Computed values

With DFT-r2SCAN, we obtain for C on Al's site next to Ga on Al's site in α-Al2O3 in R-3c (charge +1) (remark: such values missed their lab check, which had only other elements) an Al 2p initial-state CLS (binding-energy scale, perfect-crystal reference) of one atom at a distance of 2.9 Å from the defect centre of 0.72 eV, an Al 2p initial-state CLS (binding-energy scale, perfect-crystal reference) of one atom at a distance of 3.0 Å from the defect centre of 0.75 eV, an Al 2p initial-state CLS (binding-energy scale, perfect-crystal reference) of one atom at a distance of 3.7 Å from the defect centre of 0.34 eV and an Al 2p initial-state CLS (binding-energy scale, perfect-crystal reference) of one atom at a distance of 4.5 Å from the defect centre of 0.72 eV.